Simulation summary

[DD-PBE0] a-InGaZnO₄ containing one V_O (cooling rate = 270 K/ps), realization no. 1 of the 168-atom cell (remark: a learned potential made the glass; not checked against measurements; the highest saddle's energy is only estimated; corrected for the glass's own relaxation): long-range migration barrier from the deepest site (charge +2) = 1.72 eV